First-principles data

Formula; Case; Functional; Remark; Cu 2p3/2 XPS peak position on a Fermi-referenced binding-energy scale calibrated with one measured line [eV]; Cu 2p3/2 core-level shift with respect to the substrate line [eV]
Cu(111) (clean surface); "surface Cu atom (bonded to 9 Cu, and to Ge of the adsorbate; 0.1 Å below the adsorbate-free surface's top heavy atom) beside reacted GeBr4 (split into Br2Ge (on Cu) and 2 × Br (on Cu)), surface coverage 1.14 nm⁻²"; PBEsol ΔSCF on r2SCAN+rVV10 geometries; "its lab check passed, but had no case like this; other products may be lower"; 933.12; 0.31